We ran PET-OMat-S (machine-learned potential) on Cu2Ni2Al5Si3 [Fmm2] and found that its shear modulus (Hill average) is 50.31 GPa, its Young's modulus (Hill average) is 131.4 GPa, its Poisson's ratio (Hill average) is 0.305, its longitudinal speed of sound in a polycrystal is 6.423 km/s, its transverse speed of sound in a polycrystal is 3.399 km/s and its elastic Debye temperature is 461.4 K.
We ran GGA-PBEsol on TiPtPb [F-43m] (lattice fixed to that of HfPtPb) and found that its shear modulus (Hill average) is 40.36 GPa, its Young's modulus (Hill average) is 106.5 GPa, its elastic constant C11 is 145.1 GPa, its elastic constant C12 is 74.41 GPa, its elastic constant C44 is 44.10 GPa and its Poisson's ratio (Hill average) is 0.319.